Simulation summary

Compound & Space group & Case & Theory & Remark & Result \\
\hline
RbLiZnS$_2$ & C2/c & - & mBEEF & - & calculated band-gap energy 3.70 eV \\
Hf$_2$CrRh & P4/mmm & - & WC & - & magnetization M 0.25 μB per atom \\
Ba$_2$HgP$_2$ & I4/mmm & - & PET-OMat-S (machine-learned potential) & without LO-TO splitting & top zone-centre optical mode 322 1/cm \\
Zr2AuAs4 & P-4m2 & - & PET-OMat-S (machine-learned potential) & - & lowest q = 0 optical phonon frequency ν$_{opt}$ (minus sign if imaginary) 47.81 1/cm \\
In$_2$AsN & P4/mmm & 8 GPa & DFT-LDA & without LO-TO splitting & top zone-centre optical mode 300 1/cm \\
LiRhIn2 & Fm-3m & - & r2SCAN meta-GGA & without LO-TO splitting & top zone-centre optical mode 335 1/cm \\
orthorhombic CoFeMn2Y2Ge4 & C222, no. 21 & - & r2SCAN meta-GGA & - & V/N 17.1 Å³/atom \\
NaLiRaSnSe4 & I-4 & - & HSE06 hybrid DFT & - & calculated band-gap energy 2.90 eV \\